According to r2SCAN, La5Ta2O12 in C2/m, No. 12 has a mass density of 6.98 g/cm3, an E_compound − E_competing phases of 38 meV per atom and a cohesive energy of 7.23 eV/atom.
According to r2SCAN, Ba2LuO3(O2) in P21/c has a mass density of 6.44 g/cm3, an E_compound − E_competing phases of 62 meV per atom and a cohesive energy of 5.50 eV/atom.
According to r2SCAN, Ba3ZrO5 in C2, No. 5 has a mass density of 5.95 g/cm3, an E_compound − E_competing phases of 8 meV per atom and a cohesive energy of 6.12 eV/atom.
At the r2SCAN level, AlSiCN in P3m1, No. 156 shows a mass density of 3.17 g/cm3 and a cohesive energy of 5.63 eV/atom.
At the r2SCAN+rVV10 level, AgBi2Te4 in C2/m shows a mass density of 7.72 g/cm3, an E_compound − E_competing phases of 59 meV per atom, a cohesive energy of 2.76 eV/atom and a DOS at the Fermi level of 0.65 per eV per atom.
According to r2SCAN, TcFe2B in Cmcm has a mass density of 8.73 g/cm3, an E_compound − E_competing phases of 43 meV per atom, a cohesive energy of 5.63 eV/atom and a DOS at the Fermi level of 0.55 per eV per atom.
According to r2SCAN+rVV10, V3Al in Pm-3n has a mass density of 5.44 g/cm3, a cohesive energy of 4.80 eV/atom and a DOS at the Fermi level of 1.178 per eV per atom.
At the r2SCAN+rVV10 level, Mo5P3 in P63/mcm, No. 193 shows a mass density of 8.62 g/cm3, an E_compound − E_competing phases of 184 meV per atom, a cohesive energy of 5.45 eV/atom and a DOS at the Fermi level of 0.58 per eV per atom.
According to r2SCAN, Cr2Ge in I4/mcm, No. 140 has a mass density of 6.72 g/cm3, an E_compound − E_competing phases of 15 meV per atom, a cohesive energy of 3.61 eV/atom and a DOS at the Fermi level of 0.63 per eV per atom.
At the r2SCAN level, BaCu3SbO5 in C2/m, No. 12 shows a mass density of 5.90 g/cm3, an E_compound − E_competing phases of 69 meV per atom and a cohesive energy of 4.45 eV/atom.
According to r2SCAN+rVV10, Cu4(SO4)Te in P1, No. 1 has a mass density of 5.81 g/cm3, an E_compound − E_competing phases of 81 meV per atom and a cohesive energy of 4.05 eV/atom.
According to r2SCAN+rVV10, MnCoAsF in R-3m, No. 166 has a mass density of 5.47 g/cm3, an E_compound − E_competing phases of 302 meV per atom, a cohesive energy of 4.08 eV/atom and a DOS at the Fermi level of 0.11 per eV per atom.
At the r2SCAN level, LiAg2VO4 in Pc, No. 7 shows a mass density of 5.31 g/cm3, an E_compound − E_competing phases of 13 meV per atom and a cohesive energy of 4.60 eV/atom.
At the r2SCAN level, Ni2NbSi in Pm, No. 6 shows a mass density of 7.86 g/cm3, an E_compound − E_competing phases of 78 meV per atom, a cohesive energy of 5.66 eV/atom and a DOS at the Fermi level of 0.64 per eV per atom.
According to r2SCAN+U+rVV10, TiN2O6 in P-1 has a mass density of 2.34 g/cm3 and an E_compound − E_competing phases of 39 meV per atom.
According to r2SCAN+rVV10, MgV2Se4 in I-4m2, No. 119 has a mass density of 4.80 g/cm3, an E_compound − E_competing phases of 83 meV per atom and a cohesive energy of 4.27 eV/atom.
According to r2SCAN, HoTi3Sn in P4/nmm, No. 129 has a mass density of 6.71 g/cm3, an E_compound − E_competing phases of 30 meV per atom and a DOS at the Fermi level of 0.94 per eV per atom.
At the r2SCAN+U level, YNiCoO4 in I-4m2 shows a mass density of 5.46 g/cm3 and an E_compound − E_competing phases of 230 meV per atom.
At the r2SCAN+rVV10 level, TlBiHg4S4 in F-43m shows a mass density of 5.90 g/cm3, an E_compound − E_competing phases of 319 meV per atom, a cohesive energy of 2.00 eV/atom and a DOS at the Fermi level of 0.03 per eV per atom.
At the r2SCAN level, CuAsF6 in R-3, No. 148 shows a mass density of 4.06 g/cm3, an E_compound − E_competing phases of 94 meV per atom and a cohesive energy of 3.52 eV/atom.
At the r2SCAN level, Co4Ni3B3 in P63mc, No. 186 shows a mass density of 8.22 g/cm3, an E_compound − E_competing phases of 67 meV per atom, a cohesive energy of 5.29 eV/atom and a DOS at the Fermi level of 0.66 per eV per atom.
At the r2SCAN+rVV10 level, SrSn2 in R-3m, No. 166 shows a mass density of 5.41 g/cm3, an E_compound − E_competing phases of -35 meV per atom, a cohesive energy of 3.59 eV/atom and a DOS at the Fermi level of 0.08 per eV per atom.
At the r2SCAN level, LaAuRuO4 in P2/c, No. 13 shows a mass density of 7.33 g/cm3, an E_compound − E_competing phases of 207 meV per atom, a cohesive energy of 5.32 eV/atom and a DOS at the Fermi level of 0.07 per eV per atom.
At the r2SCAN+rVV10 level, Co3TiS5 in P-3m1 shows a mass density of 4.80 g/cm3, an E_compound − E_competing phases of 27 meV per atom, a cohesive energy of 4.75 eV/atom and a DOS at the Fermi level of 0.25 per eV per atom.
According to r2SCAN, Sr2NiGa5Si in Ama2 has a mass density of 5.44 g/cm3, an E_compound − E_competing phases of 55 meV per atom, a cohesive energy of 3.50 eV/atom and a DOS at the Fermi level of 0.37 per eV per atom.
According to r2SCAN+U+rVV10, LaFeSnO5 in P21, No. 4 has a mass density of 6.25 g/cm3 and an E_compound − E_competing phases of 45 meV per atom.
According to r2SCAN, Cs35Au36 in P-6m2, No. 187 has a mass density of 6.71 g/cm3, an E_compound − E_competing phases of 13 meV per atom, a cohesive energy of 2.42 eV/atom and a DOS at the Fermi level of 0.30 per eV per atom.
At the r2SCAN+U+rVV10 level, Ni2Mo3Cl14 in P1, No. 1 shows a mass density of 3.42 g/cm3 and an E_compound − E_competing phases of 4 meV per atom.
According to r2SCAN, Ti3Ag2Ge3 in Cmcm, No. 63 has a mass density of 7.08 g/cm3, an E_compound − E_competing phases of 255 meV per atom, a cohesive energy of 4.17 eV/atom and a DOS at the Fermi level of 0.53 per eV per atom.
At the r2SCAN level, Na4MoSe5 in I4, No. 79 shows a mass density of 3.94 g/cm3, an E_compound − E_competing phases of 105 meV per atom and a cohesive energy of 3.15 eV/atom.
At the r2SCAN level, Ti9Mo3Al4 in Pm-3m, No. 221 shows a mass density of 5.31 g/cm3, an E_compound − E_competing phases of 27 meV per atom, a cohesive energy of 4.91 eV/atom and a DOS at the Fermi level of 0.66 per eV per atom.
According to r2SCAN, NaAuHfO3 in C2/m, No. 12 has a mass density of 8.51 g/cm3, an E_compound − E_competing phases of 86 meV per atom and a cohesive energy of 5.56 eV/atom.